Within r2SCAN+U, double perovskite LiLa2MoO6 is found to have a shortest Mo–O distance of 1.92 Å, a shortest Li–O distance of 2.12 Å and a shortest La–O distance of 2.39 Å.

Conduction electrons in defect chalcopyrite ZnGa2S4 in I-4 was studied in HSE06+SOC, where its thermoelectric power at 300 K and a carrier density of 1e+18 cm⁻³ equals -314 uV/K, its thermoelectric power at 300 K and a carrier density of 1e+19 cm⁻³ equals -136 uV/K and its thermoelectric power at 300 K and a carrier density of 1e+20 cm⁻³ equals -37 uV/K.

Within r2SCAN meta-GGA, ZnSiTeO6 in P-31c (at 600 K) is found to have a grain-interior phonon thermal conductivity parallel to a at 100 nm grain size of 3.7 W/(m·K), a κ_L along b in a single 100 nm grain of 3.7 W/(m·K) and a lattice thermal conductivity κ_L of an individual 100 nm crystallite along the c axis of 2.2 W/(m·K).

Th2 Tl1 in I4/mcm was studied in r2SCAN meta-GGA, where its r.m.s. band velocity at the Fermi level equals 0.43 ×10⁶ m/s, its logarithmic average phonon frequency ω_log equals 7.1 meV, its Allen–Dynes root-mean-square phonon frequency ω_2 equals 8.1 meV, its λ⟨ω²⟩ equals 29 meV², its median phonon energy weighted by α²F(ω)/ω equals 7.2 meV and its energy of the highest-frequency phonon mode equals 16 meV.